Al3O3N (amorphous), reaction Al-N + H2 → Al-H + H-N of one molecule with one Al-N bond, at one 2.04 Å bond picked for a low transition state, with the attacked Al bonded to 1 O and 3 N, and the leaving N to 4 Al at angles of 107°, 110° and 112° to the bond, with the molecule beside it, before it reacts
functional: r2SCAN+rVV10
remark: a learned potential made the glass
net charge on the attacked Al by Bader partitioning: 2.42 e
net atomic charge of the leaving N from Bader analysis: -2.36 e
Bader charge on the attacking H atom of the molecule: -0.02 e
Bader charge of the transferred hydrogen: -0.03 e